First-principles data

H-covered GaN(000-1), reaction SiH2(g) + H* → SiH3* (insertion in a surface bond) at a surface N atom, H on three top atoms in four, 1.05 nm² cell | rev-vdW-DF2//r2SCAN+rVV10 (remark: not checked against measurements; a structure isn't fully relaxed) | energy of the transition state above the separated reactants 0.21 eV
orthorhombic diantimony triselenide (space group Pnma), Sb-site Pb (Pb_Sb), on the 4c site with 6 Se neighbours at a mean 2.95 Å | DFT-HSE06 (remark: spin-orbit coupling matters here, and is left out; not checked against measurements) | transition level ε(1-/1+) measured from the VBM 0.32 eV | transition level ε(1-/1+) measured down from the CBM 1.13 eV
reaction cyclo[C(CH3)(Si)CHCHCHCH]* → (MeCp)* + Si* on Si-terminated HfSi(210) (axes b < c < a) | harmonic transition-state theory on optB88-vdW//rev-vdW-DF2 (remark: the same calculation in rev-vdW-DF2 missed its lab check on barriers; the barrier may be too low, as DFT didn't follow the whole path) | log10 k_fwd (s⁻¹) at 200 °C 10.3 | log10 k_fwd (s⁻¹) at 300 °C 10.8 | log10 k_fwd (s⁻¹) at 400 °C 11.1 | log10 of the reverse rate coefficient in s⁻¹ per surface site at 300 °C, for unit coverages of the reacting species 2.5
silicon dangling bond with two Si neighbors and one O neighbor, near the interface between Si(001) and HfO2, 0.4 Å into the Si from interface 1, the upper (001) face of Si against HfO2, total charge 0, reaction: Si• + HCl → Si-Cl + H | LC-ωPBE (remark: one path at one site in one model; the released atom ends up bonded, not free; an end point may not be fully relaxed; the climb out of an intermediate well exceeds this barrier; more than one step, with one saddle converged; the path dips below its end; the products have a lower arrangement; not checked against measurements) | energy of the transition state relative to the final state 1.11 eV
non-crystalline In–Ga–Zn oxide with [In]:[Ga]:[Zn] = 10:1:1, Ga atom (bonded to 4 O at 1.84 to 1.91 Å), defect-free, quenched sample 7 | LAK on r2SCAN geometries (remark: such values missed their lab check; a learned potential made the glass; the sign means little, as η is near 1) | ⁷¹Ga QCC (C_Q) -12.9 MHz
a-InGaZnO4 model prepared by cooling at 3 K/ps, O atom (bonded to 1 In, 1 Ga and 1 Zn; 3.76 Å from the defect) at interstitial H (charge -1; as H on metal; nearest metals Zn at 1.6 Å, Ga at 1.7 Å, Zn at 3.0 Å, Ga at 3.2 Å and In at 3.3 Å) | HSE06 on r2SCAN geometries (remark: such values missed their lab check; a learned potential made the glass; usually not the lowest form at this charge) | ¹⁷O QCC (C_Q) 6.60 MHz
In DB (neighbors: 2 P, 1 O) near the HfO2/InP(001) interface (In-terminated InP), 0.9 Å into the InP from interface 2, the lower cation-terminated (001) face of InP against HfO2, total charge 0, reaction: In-H → bare In + H in a nearby bond | HISS (remark: one path at one site in one model; the bonds that change differ from those named; not checked against measurements) | ΔE‡ (forward) 2.08 eV
a 3-layer stack of α-In2Se3-type Ga2Se3 (fourfold side down) in AbBcA BaAcB AbBcA stacking, sites lettered from the bottom, anions in capitals | rev-vdW-DF2 (remark: not checked against measurements; rough, as the gap is nearly or fully closed; sensitive to the choice of valence shells) | binding energy per pair of adjacent layers 17.42 meV/Å²